Simulation summary

Crystal; Space group; Case; Functional; Remark; Result
the gas-phase reaction Al(CH3CH(CH3)O)(CH3)2 + Si(OOH)(OSiH3)3 → Al(OOSi(OSiH3)3)(CH3CH(CH3)O)(CH3) + CH4; -; "second reactant: a molecular model of a hydroperoxide; surface modeled: silica"; PBE0-D3(BJ)//ωB97X-D3(BJ); "not checked against measurements; another of the model's groups binds in the highest saddle, which may lie too low"; enthalpy of activation at 298 K (singlet pathway, from separated reactants) -42.2 kJ/mol
amorphous InGaZnO_x (In/Ga/Zn molar ratio 1/3/6); -; "Zn atom (neighbours O at 1.93, 2.07 and 2.17 Å; H at 1.59 Å; nearest metal Ga at 2.72 Å; 1.59 Å from the defect) at an O vacancy holding one H (charge 0; as H on metal; the missing O was bonded to 1 Ga and 2 Zn; nearest metals Ga at 1.7 Å, Zn at 1.8 Å, Zn at 2.2 Å, Zn at 2.6 Å and Ga at 3.2 Å)"; HSE06 on r2SCAN geometries; "a learned potential made the glass; this form is never the stable one in HSE06"; "s-projected atomic spin population (PAW sphere) -0.004 electrons; p-projected spin density integrated over the atomic PAW sphere 0.020 electrons; d spin density integrated over the atom's PAW sphere 0.026 electrons"
(111) surface of cubic bixbyite In2O3, initially clean, after substitution of 2 Br for each of 3.4 O atoms per nm²; -; removal of one surface atom as InBr3(g), 1.78 nm² cell; HSE06//r2SCAN+rVV10; "not checked against measurements; a rebuilt layer, which a real surface needn't reach; an upper bound"; minimum removal energy over the sites sampled, any ligands coming from the surface 1.35 eV
B-Ta2O5; C2/c, no. 15; Cr(i) center, with the pure elements as reservoirs; HSE06; "a lower state may be missing; a hybrid suits this metal reservoir poorly; not checked against measurements"; "formation energy with the Fermi level at midgap -3.91 eV; energetically most favorable charge state, Fermi level halfway between VBM and CBM 3 e; defect formation energy ΔH_D,q (q = +5, E_F = E_V) -12.85 eV; defect formation energy ΔH_D,q (q = +4, E_F = E_V) -12.23 eV; defect formation energy ΔH_D,q (q = +3, E_F = E_V) -11.05 eV; defect formation energy ΔH_D,q (q = +2, E_F = E_V) -6.82 eV"
surface reaction Al(CH3)2* + TiF4* → Al(CH3)2F* + TiF3* on the Al-terminated γ-TiAl(110) surface; -; -; optB88-vdW//rev-vdW-DF2; the same calculation in rev-vdW-DF2 missed its lab check; activation energy relative to the separately adsorbed reactants 0.45 eV
c-BN; -; As(N) center; DD-RSH-CAM; -; "d_NN(As–B) at q = +2 1.83 angstrom; displacement of As from the lattice site in charge state +2 0.10 angstrom; d_NN(As–B) at q = +1 1.82 angstrom; displacement of As from the lattice site in charge state +1 0.04 angstrom"
GeClI⁺ + I + 2e⁻ channel in electron ionization of gaseous GeClI2; -; -; PBE0-D3(BJ)//ωB97X-D3(BJ); not checked against measurements; reaction threshold energy from thermochemistry at 0 K 10.43 eV
amorphous SiCN:H dielectric whose H atomic fraction is 39% (represented by Si36N22C28H54); -; one H2O molecule; transition-state theory on PBE0-D3(BJ) on r2SCAN+rVV10 geometries; "not checked against measurements; the glass is a bond-switching model; may hold only below about 10^3 Pa; for the intact gas, which may also react with the glass; uncertain by an order of magnitude or more; a real film may be far more permeable"; log10 of the permeability coefficient in mol/(m·s·Pa) at infinite dilution and 25 °C, median over 5 simulation cells -16.5
C; Fd-3m, no. 227; Va(C)-Ge(C), net spin 1 μB at charge +1 and 2 μB at charge 0; DD-r2SCAN; -; "total mass-weighted distortion ΔQ (+1/0) 0.20 amu^½ Å; largest atom displacement on changing charge state, +1/0 0.02 angstrom"
gaseous MoCl5(NCO); -; name: pentachloro(isocyanato)molybdenum; ωB97X-D3(BJ); -; ZPE correction 0.558 eV
the gas-phase dissociative electron attachment e⁻ + WHF4 → WHF3⁻ + F; -; -; ωB97M-V//ωB97X-D3(BJ); "not checked against measurements; a ground state's spin is unsure"; reaction threshold energy from thermochemistry at 0 K 3.40 eV
ZrSi2; Cmcm, no. 63; Si randomly substituted for Zr, 2.9 per 100 lattice sites, or 9% of the Zr sites; GGA-PBEsol; many defects may have changed form on relaxing; "smallest nearest-neighbour separation between zirconium atoms 3.51 angstrom; smallest separation between any zirconium atom and its nearest silicon neighbour 2.65 angstrom; smallest nearest-neighbour separation between silicon atoms 2.33 angstrom"
unsupported (-111) nanosheet comprising 8 cationic layers of m-Hf0.5Zr0.5O2 (P21/c); -; Hf and Zr in alternate planes, with 4 × (O replaced by 2 F) on each face per 44 Å² cell; r2SCAN+rVV10; not checked against measurements; "interlayer relaxation between cation layers 1 and 2 relative to the bulk (numbered from the surface with the higher vacuum level) 3.9 %; interlayer relaxation between cation layers 2 and 3 relative to the bulk (numbered from the surface with the higher vacuum level) -0.1 %; interlayer relaxation between cation layers 3 and 4 relative to the bulk (numbered from the surface with the higher vacuum level) 0.1 %; interlayer relaxation between cation layers 4 and 5 relative to the bulk (numbered from the surface with the higher vacuum level) 0.0 %; interlayer relaxation between cation layers 5 and 6 relative to the bulk (numbered from the surface with the higher vacuum level) 0.1 %; interlayer relaxation between cation layers 6 and 7 relative to the bulk (numbered from the surface with the higher vacuum level) 0.1 %"
amorphous In-Ga-Zn oxide (In:Ga:Zn = 2:1:1); -; "O atom (neighbours Ga at 1.82 Å (which has 4 O), Zn at 1.94 Å (3 O), Zn at 1.95 Å (5 O); 2.73 Å from the defect) at interstitial H (charge -1; as H on metal; nearest metals Zn at 1.6 Å, Ga at 1.8 Å, In at 3.0 Å, In at 3.2 Å and Zn at 3.3 Å)"; r²SCAN; "not checked against measurements; a learned potential made the glass; usually not the lowest form at this charge; without the cell's charged background, about 0.2 eV higher per unit of positive charge; with the core hole its sign may differ"; "ΔE_B(O 1s, initial state) with respect to the pristine-film O average -0.64 eV; initial-state O 1s core-level binding energy shift relative to the same atom in the defect-free structure -0.60 eV"
CaF2; Fm-3m, no. 225; Na(Ca) center, in its lowest form at each charge; r²SCAN; "the supercell may bias an open shell's anisotropy; not checked against measurements"; "lower bound over defect orientations of the formation energy change per unit tensile biaxial strain in the (001) plane, defect charge 0 -71 meV/%; largest (most positive or least negative) strain derivative of the formation energy among defect orientations, (001) biaxial tension, q = 0 4 meV/%; minimum ∂E_form/∂ε over orientations, uniaxial tension along [110] with lateral relaxation, charge state 0 -21 meV/%; maximum ∂E_form/∂ε over orientations, uniaxial tension along [110] with lateral relaxation, charge state 0 1 meV/%"
diamond cubic Si; Fd-3m; interstitial Cd, charge +1, spin 1/2, about Td symmetry, nucleus: Si with 4 Si at 2.35 Å, 9.73 Å from the atom with the most spin, mean of 12 alike; HSE06; "this charge is never the stable one; probably depends on the cell's size; the isotropic part lacks core polarization"; "isotropic HFCC of ²⁹Si -3.63 MHz; anisotropic ²⁹Si hyperfine constant b (A∥ = a + 2b) -0.28 MHz"